Task: estimate the PBEsol result for rhombohedral AsCuFeO6Sb (R3).
Answer: heat of formation -1.08 eV/atom